Compound; Space group; System; Theory; Remark; Result
additional magnesium atom in the amorphous La2Si2O7 matrix; -; charge 0, mean over cells' lowest sites; DFT-r2SCAN; "this method missed its lab check; a learned potential made the glass"; shortest Mg–X distance (X = any atom) 2.00 Å
SiC; No. 186; substitutional Mg on the Si site at the C core of the basal 90° Shockley partial dislocation, 4H polytype, Burgers vector 1/3⟨1-100⟩, line along ⟨11-20⟩, glide plane (0001), core structure: glide set, with the double-period reconstruction, one defect per 12.3 Å of line; DFT-r2SCAN; -; "shortest interatomic distance to Mg at the core in charge state -1 2.12 Å; net atomic charge of Mg at the dislocation core from Löwdin population analysis, charge state -1 1.56 e; Hirshfeld μ(Mg), core site, charge state -1 0.05 Bohr magnetons; distance r from the core center, most stable site, charge state -1 0.8 Å; ΔV/V (Voronoi) of its most favorable site in the clean core (q = -1) 5.9 %"
additional magnesium atom in the amorphous HfO2 matrix; -; charge +2, mean over cells' lowest sites; DFT-r2SCAN; "this method missed its lab check; a learned potential made the glass"; shortest Mg–X distance (X = any atom) 1.95 Å
GaP; No. 216; magnesium on the gallium sublattice at the P-core 30° Shockley partial dislocation, Burgers vector 1/6⟨112⟩, line along ⟨110⟩, glide plane (111), core structure: glide set, with its core atoms paired along the line, one defect per 15.4 Å of line; DFT-r2SCAN; -; "distance between magnesium and its closest atom in the bulk, charge -1 2.46 Å; Löwdin charge of Mg in the bulk, charge state -1 1.44 e"